Calculated properties

Hg₂Sr(0 1 1) surface (Imma, no. 74), outermost layer Hg, subsurface Sr
functional: r2SCAN
outward shift δz of outer Hg atoms with respect to mid-slab: -0.15 Å

CoO₈Se₂Sr(101̄4) surface (R3̄, no. 148), outermost layer O, subsurface O and O
functional: r2SCAN+U
magnetization integrated within the sphere around each topmost Co atom: 2.58 μB

BaCr₂O₁₄P₄(0 1 0) surface (P1̄, no. 2), outermost layer a half layer of Ba, subsurface O
functional: r2SCAN+U
calculated band gap energy at the crystal face: 1.45 eV

Zr₀.₆₃₃Hf₀.₃₆₇S₃ (P2₁/m, no. 11), randomly mixed alloy
functional: HSE06
calculated energy gap: 1.96 eV

AgInMg₂Se₄ (I4̄2m, no. 121), Fe at the Mg position (FeMg)
functional: DD-RSH-CAM
E(+1/0) - E_VBM: 0.56 eV
donor ionization energy (+1/0): 2.33 eV

Al₂MoO₆ (P4₂/mnm, no. 136), Si at the Al position (SiAl)
functional: r2SCAN with HSE06 band edges
remark: further charges may be stable
zero-phonon line (ZPL) for hole capture at q = 0: 1.51 eV
Franck–Condon relaxation energy on hole trapping by the 0 charge state: 0.76 eV
avg. phonon energy (h⁺ capture at q = 0): 81 meV
lower limit on the Huang–Rhys factor for hole capture by a center of charge 0: 9.3
classical barrier for nonradiative hole capture in charge state 0: 0.19 eV
PL peak position for radiative hole capture by the 0 charge state: 0.75 eV

O₂₅Ta₉V (I4̄, no. 82), W at the Ta position (W_Ta), site 2a at 0 0 0
functional: HSE06
remark: further charges may be stable
E(+1/0) - E_VBM: 3.11 eV
donor ionization energy (+1/0): 0.94 eV

GdPd₂Si(0 1 0) surface (Pnma, no. 62), outermost layer Pd, subsurface GdSi
functional: r2SCAN
electron work function: 3.89 eV

PdSb2S4 (P21/c)
functional: r2SCAN+rVV10
exfoliation energy (E_exf): 26.0 meV/Å^2
E_exfoliation: 139 meV/atom
monolayer ionization energy: 5.85 eV

alarsite (aluminum arsenate), Mo at the As position (MoAs)
functional: DD-RSH-CAM
E(+1/0) - E_VBM: 5.63 eV
donor ionization energy (+1/0): 3.65 eV
acceptor ionization energy (0/−1): 8.44 eV
E_CBM - E(0/−1): 0.84 eV

DyPdIn (P-62m), (11-21) surface, ending in PdIn over Dy
functional: r2SCAN
electron work function: 4.06 eV

NiAs-type aluminum phosphide(101̄0) surface, outermost layer a half layer of Al, subsurface P
functional: r2SCAN
half the trace of the surface stress tensor (tensile positive): -2.4 N/m